First-principles data

an antiparallel bilayer of CdI2-type ZnI2 in AbC CbA stacking, sites lettered from the bottom, anions in capitals | optB86b-vdW (remark: not checked against measurements; sensitive to the choice of valence shells) | energy relative to AbC AcB stacking 74.41 meV per unit cell | interlayer spacing between the facing atomic planes 4.153 Å
an extra Rh atom in amorphous Zn2SiO4, charge 0, mean over cells' lowest sites | DFT-r2SCAN (remark: this method missed its lab check; a learned potential made the glass) | distance from Rh to its nearest atom 2.04 Å
tetragonal SrTiO3 (space group I4/mcm), Mo at the Ti position, charge -1, spin 3/2, about C4h symmetry | DD-PBE0 on HSE06 geometries (remark: some of the distortion may be the host's own) | net spin on all the Mo atoms 1.76 electrons | net spin on all the O atoms 0.36 electrons | net spin on all the Sr atoms 0.04 electrons | net spin on all the Ti atoms 0.84 electrons
cubic In2O3, defect pair of Al at the In position and N at the O position, charge +2, spin 1/2, on the In site with 6 O at a mean 2.19 Å, about C1 symmetry, nucleus: In with 5 O at 2.10 to 2.17 Å, 3.04 Å from the atom with the most spin | DD-PBE0 on HSE06 geometries | quadrupole coupling eQVzz/h of ¹¹⁵In 328 MHz | net spin on the atom (in its Voronoi cell) 0.011 electrons
MoSi2 (space group I4/mmm), (001) cleavage through a layer of substitutional Fe on Mo sites, C11b structure, 2.44 Fe per nm² or 1 per 4 primitive cells of the plane, neutral cell, cut between atomic planes 1.33 Å apart, with Si outermost on both sides, with Fe on the relaxed surface after cleaving | DFT-r2SCAN | Bader charge of Fe -0.34 e | shortest Fe-Si distance 2.308 Å | height of Fe above the outermost host atom -1.49 Å | magnetic moment of Fe 1.42 μB
HfSiO4 (space group I41/amd), interstitial Pt, in the growth that favours it most, with chemical potentials relative to the elements of 0 eV for Pt | r²SCAN with HSE06 band edges (remark: a lower state may be missing; not checked against measurements) | formation energy with Fermi level at valence band top (charge +2) 0.80 eV | formation energy with Fermi level at valence band top (charge +1) 3.64 eV | formation energy with Fermi level at valence band top (charge 0) 6.59 eV | formation energy with Fermi level at valence band top (charge -1) 12.21 eV | formation energy with Fermi level at valence band top (charge -2) 16.69 eV | formation energy with Fermi level at valence band top (charge -3) 23.43 eV
sublimation Ag3(C8H10F3N2)3(s) → Ag3(C8H10F3N2)3(g) (C8H10F3N2 has SMILES CC(C)(C)c1cc(C(F)(F)F)[n-]n1), molecular crystal, space group P21/c, 4 formula units per primitive cell, an ordered model of a disordered crystal | rev-vdW-DF2 (remark: this method missed its lab check on differences between like compounds; this functional's sublimation energies depend on the pseudopotentials) | static sublimation energy (no vibrations) 178.7 kJ/mol | sublimation enthalpy at 298 K (estimated as the static energy minus 2RT) 173.8 kJ/mol | energy to separate the crystal into unrelaxed molecules 205.1 kJ/mol | energy change of a free molecule on relaxing from its shape in the crystal -26.4 kJ/mol
TaN (space group P-62m), Zr solute, rich limits set by the pure elements or spontaneous vacancies, ignoring other compounds | PBEsol on r²SCAN geometries (remark: the same calculation in r2SCAN missed its lab check; may not be converged with the cell's size; this route is in doubt) | equilibrium activation energy of diffusion by Ta vacancies, from its most stable site (Ta-rich) 6.80 eV | equilibrium activation energy of diffusion by Ta vacancies, from its most stable site (N-rich) 4.11 eV
amorphous In-Ga-O with In:Ga = 1:1, In atom (bonded to 5 O and 1 H; to 6 O without the defect; 2.22 Å from the defect) at an O vacancy holding two H (charge +2; as one H on metal and a hydroxyl; the missing O was bonded to 2 In and 1 Ga; nearest metals Ga at 1.8 Å, In at 2.3 Å, In at 2.9 Å, In at 3.7 Å and Ga at 3.7 Å) | DFT-r2SCAN (remark: such values missed their lab check, which had only other elements; a learned potential made the glass) | quadrupole coupling C_Q of ¹¹⁵In -297 MHz | field-gradient asymmetry η 0.72
clean Ir(111), ordered monolayer of the sulfonic acid C18H38O3S (R-SO3H → RSO3* + ½ H2, R = octadecyl), 3.93 molecules per nm², 1 per cell | optB88-vdW on rev-vdW-DF2 geometries (remark: this kind of calculation missed its lab check; such changes were mostly too negative; noisy by about 0.05 eV) | change in work function on coating -0.40 eV
surface decomposition of AlH2F* to AlH2* + F* on the Al termination of Ni2Al3(10-11) | RPBE//rev-vdW-DF2 (remark: this method puts whole depositions too far uphill) | reaction energy (each species adsorbed separately) 0.09 eV
ZrN (space group Fm-3m), vacancy-mediated Bi diffusion, on N's site, paired with a vacancy of N | DFT-r2SCAN | Bader charge of Bi (at the transition state) -1.35 e | magnetic moment of Bi (at the transition state) 0 μB | relaxation volume (at the transition state) 35.1 Å³ | shortest Bi-Zr distance (at the transition state) 2.57 Å | shortest Bi-N distance (at the transition state) 3.04 Å
a free-standing (100) film of 6 cation layers cut from α-PbO2-type (Pbcn) TiO2, indexed on a 4.5 × 5.5 × 4.9 Å cell, with 3 H2O taken up on each face per 27 Å² cell | r²SCAN+rVV10 (remark: this method missed its lab check) | surface energy (mean of both faces, relative to the crystal and free H2O at 0 K) -0.41 J/m² | energy change from the bare film (per H2O taken up, negative if favorable) -1.191 eV
amorphous Ga-Zn-O with Ga:Zn = 1:1, O atom (neighbours Ga at 1.83 Å (which has 4 O), Zn at 1.90 Å (3 O), Zn at 1.96 Å (4 O)), defect-free, quenched sample 5, 1 eV broadening, energy scale calibrated to ZnO's measured peak | r²SCAN with a full core hole (remark: such values missed their lab check; a learned potential made the glass) | onset of the O K-edge absorption (where the cross-section reaches 0.25 Mb) 532.04 eV | centroid of the O K-edge absorption (over 528 to 548 eV) 538.28 eV | peak energy of the O K-edge absorption (1st of 3 peaks) 533.8 eV | peak energy of the O K-edge absorption (2nd of 3 peaks) 537.4 eV | peak energy of the O K-edge absorption (3rd of 3 peaks) 543.1 eV
BiSbTe3 (space group P2/m), Co on Sb's site, an ordered alloy | DFT-HSE06 (remark: this charge state isn't settled) | distance from the Co atom to its nearest neighbour, Te (charge -1) 2.78 Å | displacement of the Co atom from the lattice site (charge -1) 0.08 Å
cyclo[CH2CH2CH2CH2CH2CH2CH2CH2]* + * → cyclo[CH2CH2CH2CH2CH2CH2CH2CH]* + H* over Rh(100) | harmonic transition-state theory on rev-vdW-DF2 (remark: this method missed its lab check on barriers) | log10 of the forward rate constant in s⁻¹ (200 °C) 9.6 | log10 of the forward rate constant in s⁻¹ (300 °C) 10.1 | log10 of the forward rate constant in s⁻¹ (400 °C) 10.6 | log10 of the backward rate constant in s⁻¹ (300 °C, per site at unit coverages) 8.8 | log10 of the reaction probability per collision from the gas (300 °C) 0.0
scission of surface-bound COH into surface-bound OH and a carbon adatom on the Al/Ru termination of RuAl(110) | r²SCAN+rVV10//rev-vdW-DF2 (remark: not checked against measurements; the slab's lower magnetic state isn't used) | reaction energy (each species adsorbed separately) -0.54 eV
unsupported 6-cation-layer ZrO2 (110) slab cleaved from the tetragonal P42/nmc phase, indexed on a 3.6 × 3.6 × 5.2 Å cell, with 1 × (3 O replaced by 2 N) on each face per 26 Å² cell | r²SCAN+rVV10 (remark: not checked against measurements; it may have no barrier to the lower form; only metastable) | mean bond length in cation layer 1 (counted from the surface, mean of both faces) 2.093 Å | mean bond length in cation layer 2 (counted from the surface, mean of both faces) 2.162 Å | mean bond length in cation layer 3 (counted from the surface, mean of both faces) 2.148 Å
the reaction CH3CHCCHCCHCH* → CH3CCCHCCHCH* + H* on Co/Si-terminated CoSi2(110) | optB88-vdW//rev-vdW-DF2 (remark: the same calculation in rev-vdW-DF2 missed its lab check) | activation barrier from the adsorbed reactant 1.25 eV
MoP (space group P-6m2), Au migration by the interstitial mechanism | optB86b-vdW on r²SCAN geometries (remark: not checked against measurements) | migration barrier (within the (001) plane) 1.28 eV | migration barrier (in all three dimensions) 2.04 eV | solution energy at the highest saddle (against bulk Au) 8.32 eV | energy of the true interstitial above the lowest form, where it takes a host atom's site 0.43 eV | migration barrier as a true interstitial, never resting on a host atom's site 1.61 eV
lone Zn adatom at a step of Ag(100) whose edge runs along a close-packed row | transition-state theory on r²SCAN+rVV10 (remark: this method missed its lab check on barriers) | rate per path of hopping on the terrace (25 °C) 690000 s⁻¹ | rate per path of hopping on the terrace (100 °C) 1.6e+07 s⁻¹ | rate per path of hopping on the terrace (250 °C) 5.8e+08 s⁻¹ | rate per path of hopping on the terrace (400 °C) 4.3e+09 s⁻¹
CH2CHCH2(ads) → CH2CCH2(ads) + H(ads) on Ni-terminated δ-Ni2Si(100) (axes b < a < c), Cl-precovered at 1.9 nm⁻², 1.05 nm² cell | r²SCAN+rVV10//rev-vdW-DF2 (remark: the same calculation in rev-vdW-DF2 missed its lab check on clean surfaces' barriers) | activation barrier from the adsorbed reactant 1.28 eV | energy of the transition state less that on the clean surface, both relative to the gas 0.19 eV
α-cristobalite SiO2 (101) with silanol number α_OH = 4.9 nm⁻² (single silanols), O atom (in C4H10O2Sb; bonded to C and Sb) of the adsorbed product of the step O-H* + Sb(OEt)3 → O-Sb(OEt)2* + EtOH, coverage 0.61 per nm² | PBEsol ΔSCF on r²SCAN+rVV10 geometries (remark: its lab check passed, but had no case like this; the product may have lower forms; less sure, as electrons probably drifted into a level that the hole pulls down) | core-level O 1s binding energy (from the vacuum level of the adsorbate-free surface, calibrated to one measured line) 536.98 eV | core-level O 1s binding-energy shift (relative to the substrate's own line) -0.96 eV
PdSi (space group Pnma), freestanding (100) thin film (t = 1.68 nm), 24 atomic layers, both faces Si-terminated and cut 0.97 Å above the next Pd layer | DFT-r2SCAN | relaxed interlayer spacing (layers 1 and 2 from the top) 0.932 Å | relaxed interlayer spacing (layers 2 and 3 from the top, negative as they have swapped) -0.026 Å | relaxed interlayer spacing (layers 3 and 4 from the top) 0.912 Å